Crystal	Symmetry	Case	Theory	Remark	Result
vanadium niobium carbide VNbC<sub>2</sub>	P-6m2	-	PET-OMat-S (machine-learned potential)	-	formation energy per atom -0.38 eV/atom
Hf2Zr2WC5	R-3m	-	PET-OMAD-S (machine-learned potential)	-	formation energy per atom -0.78 eV/atom
Ti2C	R-3m	(11-20) surface, 4.6 Å film	DFT (PBE)	-	E<sub>surf</sub> 2.86 J/m²
Ba<sub>2</sub>Ti<sub>2</sub>S<sub>5</sub>O	I4/mmm	-	TPSS	doubtful: it includes the strain energy of another functional's geometry	ΔE<sub>mix</sub> vs. Pm-3m BaTiO<sub>3</sub> and Pm-3m BaTiS<sub>3</sub> 37.22 meV atom⁻¹